{"formula": "PbGe3Se4", "sg": "Pm, #6", "case": "interstitial hydrogen atom", "xc": "the study of a defect in DD-RSH-CAM (with r2SCAN+rVV10's lattice and size correction)", "DD-RSH-CAM acceptor transition level of the defect relative to the valence band maximum [eV]": 0.97, "deepest defect level from the nearest band edge (DD-RSH-CAM) [eV]": 0.14, "depth of the hydrogen interstitial donor level below the conduction band edge, from DD-RSH-CAM [eV]": 0.14, "ΔE_form(H_i, q = +1, EF = E_VBM) from DD-RSH-CAM with a H2(g) reservoir [eV]": 0.35}
{"formula": "monoclinic strontium aluminate(001) surface", "case": "atoms: as cut", "xc": "r2SCAN+rVV10", "remark": "from the mean of two faces 1.7 eV apart", "E_vac − E_VBM (semilocal DFT) [eV]": 5.24, "semi-local DFT electron affinity (EA) [eV]": 0.35}
{"formula": "Sc3Cu2Ga(11-20) surface", "sg": "P-3m1, #164", "xc": "r2SCAN+rVV10", "WF [eV]": 3.89}
{"formula": "SmRh3C", "sg": "Pm-3m, #221", "xc": "r2SCAN", "calculated density [g/cm^3]": 10.71, "ΔE vs. competing phases [meV per atom]": 0, "DOS at the Fermi level [per eV per atom]": 0.12}
{"formula": "Cs15KTa8I48", "sg": "F-43m, #216", "xc": "r2SCAN+rVV10", "shear modulus μ [GPa]": 6, "Young's modulus E [GPa]": 17}
{"formula": "fergusonite LuNbO4", "sg": "C2/c", "xc": "G₀W₀@r2SCAN", "computed QP gap at the G0W0 level [eV]": 5.69}
{"formula": "Ga4SnO8", "sg": "C2/m, #12", "xc": "r2SCAN", "average volume per atom [Å^3/atom]": 11.6}
{"formula": "Hf2RuOs", "sg": "Fm-3m", "case": "(111) surface", "xc": "r2SCAN", "WF [eV]": 3.68}
{"formula": "Ti5NbO12", "sg": "C2/m, #12", "xc": "r2SCAN", "shear modulus μ [GPa]": 112, "Young's modulus E [GPa]": 288}
{"formula": "Nb2Te3", "sg": "C2/m, #12", "xc": "r2SCAN+rVV10", "average volume per atom [Å^3/atom]": 24.8}
{"formula": "Y2IrO6", "sg": "P21/c", "case": "(11-3) surface", "xc": "r2SCAN", "surface energy [J/m²]": 1.01}
{"formula": "LaVO4", "sg": "I41/a", "case": "(114) surface", "xc": "r2SCAN", "surface energy [J/m²]": 0.85}
{"formula": "Ca3InO", "sg": "Pm-3m, #221", "xc": "r2SCAN", "ΔEf [eV per atom]": -1.58}
{"formula": "CsCl-type MgRh", "xc": "r2SCAN+rVV10", "ΔEf [eV per atom]": -0.44}
{"formula": "Zr4BN3", "sg": "Cmcm, #63", "xc": "r2SCAN+rVV10", "shear modulus μ [GPa]": 151, "Young's modulus E [GPa]": 374}
{"formula": "Y2Bi2O", "sg": "C2/m", "case": "(20-1) surface", "xc": "r2SCAN+rVV10", "WF [eV]": 4.88}
{"formula": "D019 Ni3In(10-10) surface", "xc": "r2SCAN", "remark": "on (10−10), next to Ni", "ΔE‡_diss(H2S*, r²SCAN) [eV]": 0.19, "r2SCAN TS energy for H2S dissociation relative to the gas-phase molecule and clean surface [eV]": -0.437}
{"formula": "Pb2CdO2Br2(010) surface", "sg": "C2/m, #12", "xc": "r2SCAN", "remark": "on (010), N next to Cd, H to O", "ΔE‡_diss(NH3*, r²SCAN) [eV]": 0.73, "r2SCAN TS energy for NH3 dissociation relative to the gas-phase molecule and clean surface [eV]": 0, "dissociative chemisorption energy of NH3 with fragments on neighbouring sites at the r²SCAN level [eV]": -0.04}
{"formula": "MgNi2Sb", "sg": "Fm-3m, #225", "xc": "LDA", "shear modulus μ [GPa]": 49, "Young's modulus E [GPa]": 132}
{"formula": "iron platinum (FePt)", "sg": "R-3m, #166", "xc": "r2SCAN", "total magnetic moment per atom [μ_B/atom]": 1.68, "measured": "FePt (L1_0, P4/mmm): saturation moment per atom 1.7 μB (approximate value, magnetometry)"}
{"formula": "Li3LuP2", "sg": "P-3m1, #164", "xc": "r2SCAN+rVV10", "total magnetic moment per atom [μ_B/atom]": 0.00}
{"formula": "CuGeSbSe", "sg": "R3m, #160", "xc": "r2SCAN", "total magnetic moment per atom [μ_B/atom]": 0.00}
{"formula": "Ta7Cr", "sg": "R-3m, #166", "xc": "r2SCAN", "total magnetic moment per atom [μ_B/atom]": 0.00}
{"formula": "Hf6Cu7Zn16(110) surface", "sg": "Fm-3m, #225", "xc": "r2SCAN+rVV10", "surface energy [J/m²]": 1.97}
{"formula": "TiRh2Cu(221) surface", "sg": "P4/mmm, #123", "xc": "r2SCAN", "surface energy [J/m²]": 2.33}
{"formula": "RbYS2", "sg": "R-3m, #166", "case": "start: r²SCAN", "xc": "G₀W₀@r2SCAN", "smallest direct quasiparticle gap from G0W0 on top of r2SCAN [eV]": 4.80, "difference between the direct and fundamental band gaps (G0W0 from r2SCAN) [eV]": 0.74}
{"formula": "Gd4SiS3", "sg": "I4/mmm", "xc": "r2SCAN", "B0 [GPa]": 84}
{"formula": "Pd13Ga5", "sg": "C2/m, #12", "xc": "r2SCAN", "calculated density [g/cm^3]": 10.90, "ΔE vs. competing phases [meV per atom]": -3, "crystal binding energy relative to isolated atoms [eV per atom]": 4.31, "DOS at the Fermi level [per eV per atom]": 0.24}
{"formula": "PrNiIn4", "sg": "Cmcm, #63", "xc": "r2SCAN+rVV10", "ΔEf [eV per atom]": -0.48}
{"formula": "Hf2TiN", "sg": "P63/mmc, #194", "xc": "r2SCAN+rVV10", "remark": "the magnetic order is undecided", "total magnetic moment per atom [μ_B/atom]": 0.00}
{"formula": "monoclinic lanthanum oxyorthosilicate", "xc": "r2SCAN", "elongation of the equilibrium morphology": 1.1, "flatness of the equilibrium crystal shape": 1.119, "relative area of the most exposed facet family in the Wulff construction [%]": 25, "Wulff-shape surface energy Σγ_hkl A_hkl/ΣA_hkl [J/m²]": 0.91, "formation energy of a 5 nm nanoparticle [eV per atom]": -3.494, "Wulff shape sphericity Ψ": 0.91}
{"formula": "TbGeBi(021) surface", "sg": "Cmcm, #63", "xc": "r2SCAN+rVV10", "WF [eV]": 4.45}